DFT results

Task: estimate the transition-state theory on RPBE with PBEsol's prefactor result for a single Ru adatom on Cu(111) with Co in a quarter of its top layer (remark: not checked against measurements; the added element's arrangement is assumed).
Answer: hopping rate per path in the easiest direction at 25 °C 0.0099 s⁻¹, hopping rate per path in the easiest direction at 100 °C 7.0 s⁻¹, hopping rate per path in the easiest direction at 250 °C 12000 s⁻¹ and hopping rate per path in the easiest direction at 400 °C 770000 s⁻¹

Task: estimate the transition-state theory on r2SCAN+rVV10 result for an isolated Au adatom on Ru(0001) (remark: this method missed its lab check on barriers; the program warned about an electronic state).
Answer: hopping rate per path in the easiest direction at 25 °C 1.4e+10 s⁻¹ and hopping rate per path in the easiest direction at 100 °C 3.3e+10 s⁻¹